Calculated properties

* carbon–cobalt neutral-atom pair in isolation, lowest-energy state found, μ > 0 for Co(δ+) polarity: scalar-relativistic r²SCAN dipole moment (0.8 Å apart) -1.72 D, dipole moment (0.9 Å apart) -1.35 D, dipole moment (1 Å apart) -0.81 D, dipole moment (1.1 Å apart) -0.18 D, dipole moment (1.2 Å apart) 0.47 D, dipole moment (1.3 Å apart) 1.09 D
* NbAs [I41md], freestanding (001) thin film (t = 1.77 nm), asymmetric slab of 12 atomic layers, ordered N adlayer (8.3 atoms/nm²) on the Nb-terminated top surface, 300 K, transport along the higher-conductivity in-plane <100> direction: PBEsol + non-self-consistent spin-orbit coupling on rescaled r²SCAN geometries (remark: not checked against measurements) ballistic conductance per width 7.41 G₀/nm, ballistic conductance per cross-sectional area 0.327 ×10¹⁵ S/m², ratio to the bulk's ballistic conductance per area 7.05, ratio to the bulk's conductivity (at the same constant relaxation time) 5.87
* Al3Sc(111), Al/Sc-terminated: CH* → C* + H*: r²SCAN+rVV10//rev-vdW-DF2 (remark: not checked against measurements; an adsorbed atom has sunk below the surface) reaction energy (each species adsorbed separately) -0.31 eV
* ordered Ge0.25Si0.75 [P-4m2], point defect Ni_Si, ordered alloy, 4-fold Si-coordinated 1c site, mean host bond length 2.36 Å: HSE (remark: this method missed its lab check on levels) zero phonon line (electron capture at charge 0) 0.49 eV, relaxation energy (electron capture at charge 0) 0.12 eV, mean phonon energy (electron capture at charge 0) 32 meV, lower bound on the Huang Rhys factor (electron capture at charge 0) 3.7, classical barrier to nonradiative capture (electron capture at charge 0) 0.29 eV, emission peak if radiative (electron capture at charge 0) 0.37 eV